Calculated properties

PBEsol on HSE06+D3(BJ) geometries gives the mean line of the regular Se atoms inside the monolayer WSe2 in a stack of h-BN on monolayer WSe2 (remark: one small model of the interface) a standard deviation of the initial-state Se 3d core-level shift across atoms of 0.00 eV.
PBEsol on HSE06+D3(BJ) geometries predicts that the mean line of the regular Se atoms inside the monolayer WSe2 in a stack of amorphous HfO2 on monolayer WSe2 (remark: one small model of the interface) has a standard deviation of the initial-state Se 3d core-level shift across atoms of 0.10 eV.